Computed values

| formula | space group | method | theoretical Eg^dir − Eg (mBJ) [eV] |
|---|---|---|---|
| Ca3TeSe2 | Immm | mBJ | 0.44 |